First-principles data

a 6-atom Mg cluster on hydroxylated α-Al2O3(0001), with 15.3 bridging OH per nm² (lowest form found, unreacted with the surface) was studied in rev-vdW-DF2 (remark: the same calculation in r2SCAN+rVV10 missed its lab check), where its binding energy per atom relative to isolated adatoms (positive = bound) equals 0.20 eV, its energy to remove one atom from the cluster as an isolated adatom equals -0.13 eV, its ΔE per atom relative to bulk metal equals 0.76 eV, its energy released per atom on forming the adsorbed cluster from free gas-phase atoms (positive if exothermic) equals 0.61 eV, its binding energy relative to separate adsorbed clusters of 4 and 2 atoms (positive if bound) equals 0.32 eV and its binding energy relative to separate adsorbed clusters of 3 and 3 atoms (positive if bound) equals 0.18 eV.

Within GGA-PBEsol, a 2-atom Pt cluster on β-Si3N4(10-10) with 4.5 NH2 and 4.5 NH per nm² (best structure from the search, no reaction with the substrate) (remark: the same calculation in r2SCAN+rVV10 missed its lab check; an atom lies within the surface; may include a change of the surface itself; a lower flat form between the capping groups may have been missed) is found to have a binding energy per atom relative to isolated adatoms (positive = bound) of 0.21 eV and an energy to remove one atom from the cluster as an isolated adatom of 0.43 eV.

a 3-atom Sb cluster on α-cristobalite SiO2(101) with 2.4 OSiMe3 and 2.4 OH per nm² (lowest form found, unreacted with the surface) was studied in r2SCAN+rVV10 (remark: this method missed its lab check; an atom lies within the surface; may include a change of the surface itself; includes the cost of raising sunken adatoms to the surface), where its binding energy per atom relative to isolated adatoms (positive = bound) equals 1.65 eV and its energy to remove one atom from the cluster as an isolated adatom equals 2.26 eV.

Within r2SCAN+rVV10, a 4-atom Pd cluster on θ-TaN(0001), with a full layer of NH in the places of the next N (lowest form found, unreacted with the surface) (remark: this method missed its lab check; the program warned about an electronic state; the slab's magnetism may be an artefact; an idealized termination) is found to have a binding energy per atom relative to isolated adatoms (positive = bound) of 1.01 eV, an energy to remove one atom from the cluster as an isolated adatom of 1.96 eV and an energy released per atom on forming the adsorbed cluster from free gas-phase atoms (positive if exothermic) of 2.37 eV.

Within RPBE, aluminum cluster (n = 6) on a bare TaC(100) substrate (best structure from the search, no reaction with the substrate) (remark: the same calculation in r2SCAN+rVV10 missed its lab check) is found to have a binding energy per atom relative to isolated adatoms (positive = bound) of 0.34 eV, a ΔE per atom relative to bulk metal of 0.16 eV, an energy released per atom on forming the adsorbed cluster from free gas-phase atoms (positive if exothermic) of 2.99 eV, a binding energy relative to separate adsorbed clusters of 4 and 2 atoms (positive if bound) of 0.16 eV and a binding energy relative to separate adsorbed clusters of 3 and 3 atoms (positive if bound) of 0.38 eV.

adsorbed Sn cluster of size n = 3 on Ir(111) (best structure from the search, no reaction with the substrate) was studied in GGA-PBEsol (remark: the same calculation in r2SCAN+rVV10 missed its lab check), where its binding energy per atom relative to isolated adatoms (positive = bound) equals 0.06 eV and its energy to remove one atom from the cluster as an isolated adatom equals 0.07 eV.

Within GGA-PBEsol, a 5-atom Re cluster on bare GaN(10-10) (lowest form found, unreacted with the surface) (remark: the same calculation in r2SCAN+rVV10 missed its lab check; a larger cell may hold a lower, longer shape; rests on an intact structure that is metastable against reacting with the surface; the program warned about an electronic state) is found to have a binding energy per atom relative to isolated adatoms (positive = bound) of 1.93 eV, an energy to remove one atom from the cluster as an isolated adatom of 2.58 eV and a binding energy relative to separate adsorbed clusters of 3 and 2 atoms (positive if bound) of 3.17 eV.

Within r2SCAN+rVV10, indium cluster (n = 6) on a bare GaAs(110) substrate (best structure from the search, no reaction with the substrate) (remark: this method missed its lab check; the flat form isn't level) is found to have a binding energy per atom relative to isolated adatoms (positive = bound) of 0.39 eV, an energy released per atom on forming the adsorbed cluster from free gas-phase atoms (positive if exothermic) of 2.47 eV, a binding energy relative to separate adsorbed clusters of 4 and 2 atoms (positive if bound) of 1.00 eV and a binding energy relative to separate adsorbed clusters of 3 and 3 atoms (positive if bound) of 1.01 eV.